{"formula": "Rb2NbCl6", "sg": "Fm-3m", "xc": "r2SCAN+rVV10", "shortest Nb–Cl distance [Å]": 2.42, "shortest Rb–Cl distance [Å]": 3.52}
{"formula": "hafnium dioxide", "sg": "Pbcn", "xc": "DFT (r2SCAN)", "shortest Hf–O distance [Å]": 2.03}
{"formula": "Zr3FeZn", "sg": "Fmmm", "xc": "DFT (r2SCAN)", "mean Bader effective charge Q_B of Zr [e]": 0.98, "mean Bader effective charge Q_B of Fe [e]": -1.83, "mean Bader effective charge Q_B of Zn [e]": -1.11}
{"formula": "Pd3Au2In8", "sg": "Cmmm", "xc": "DFT (r2SCAN)", "product of resistivity and electron mean free path along the least favourable axis [×10⁻¹⁶ Ω m²]": 14.6}
{"formula": "CaFeP2O7", "sg": "P2_1/c", "xc": "r2SCAN+U", "shortest P–O distance [Å]": 1.51, "shortest Fe–O distance [Å]": 2.08, "shortest Ca–O distance [Å]": 2.30}
{"formula": "NaCd4SbP2", "sg": "R-3m", "xc": "r2SCAN+rVV10", "calculated direct gap E_g^dir [eV]": 0.05, "calculated SOC-corrected band gap [eV]": 0.00}
{"formula": "KLiRhF6", "sg": "P312", "xc": "DFT (r2SCAN)", "site-projected magnetic moment of Rh [μ_B]": 0.60, "site-projected magnetic moment of F [μ_B]": 0.04}
{"formula": "SrNi2(PO4)2·2H2O", "sg": "C2/m", "xc": "r2SCAN+U", "magnitude of the Ni quadrupole coupling constant [MHz]": 4.68, "max. NQR freq. (Ni) [MHz]": 2.48, "V_zz at the P nucleus [×10²¹ V/m²]": 1.44, "quadrupole asymmetry parameter for phosphorus": 0.70}